DFT results

## K1 Na1 Te2 Zn1 in I-4m2
DFT (r2SCAN) results
effective mass of electrons: 0.19 m0

## Mg2SeTe in R-3m
hybrid DFT (HSE06) results
effective mass of electrons: 0.24 m0

## Be1 S4 Se2 Zn5 in P3m1
DFT (r2SCAN) results
effective mass of electrons: 0.20 m0

## Br2 Fr1 K1 in R-3m
TASK results
effective mass of electrons: 0.43 m0

## As1 Ca2 Mg2 P2 Sb1 Sr2 in Cm
DFT-PBEsol results
effective mass of electrons: 0.32 m0

## Ba2AgAuO4 in C2/m
hybrid DFT (HSE06) results
effective mass of electrons: 0.72 m0

## Ca1 F6 Hg1 Mg1 in Imm2
DFT (r2SCAN) results
effective mass of electrons: 0.61 m0

## Cd2 Mg3 Te6 Zn1 in P1
DFT-PBEsol results
effective mass of electrons: 0.12 m0

## MgGaTlSe2Te2 in C2
DFT (r2SCAN) results
effective mass of electrons: 0.26 m0

## Ag2 F6 Sn1 in P-31m
SG4 results
effective mass of electrons: 0.47 m0

## F6 Sr1 Zr1 in Fm-3m
DFT-PBEsol results
remark: doubtful
effective mass of electrons: 3.11 m0

## Cs3RbTl2In2Te4 in Pm
DFT (r2SCAN) results
remark: doubtful: two programs disagree under PBEsol
effective mass of electrons: 0.69 m0

## Au3 Se4 V1 in P-43m
DFT (r2SCAN) results
effective mass of electrons: 1.68 m0

## Ge1 O8 Sr1 Ta2 in C2/m
PBEsol+U results
remark: doubtful
effective mass of electrons: 1.85 m0

## Bi2AlO4F in C2/m
TASK results
effective mass of electrons: 0.79 m0

## Al1 I4 Na1 in I-4
vdW-DF-cx results
remark: doubtful
effective mass of electrons: 0.57 m0

## As4 Ge1 Mg2 Si1 in I-4
GLLB-SC results
effective mass of electrons: 0.52 m0

## As1 Br1 Sr2 in R-3m
DFT-PBEsol results
remark: doubtful
effective mass of electrons: 0.41 m0

## SrPdO3 in C2/m
DFT (r2SCAN) results
remark: doubtful
effective mass of electrons: 1.44 m0

## Be1 Pb3 S4 in I-42m
DFT (r2SCAN) results
effective mass of electrons: 0.87 m0

## Ba1 Bi1 Cd1 F1 in P4/nmm
AK13 results
effective mass of electrons: 0.21 m0

## Y2Se3 in C2/m
MGGAC results
remark: doubtful
effective mass of electrons: 0.43 m0

## YAgSe2 in P3m1
rMGGAC results
effective mass of electrons: 0.87 m0

## Mg2 S1 Se3 Sn2 in Pmm2
HISS results
effective mass of electrons: 0.25 m0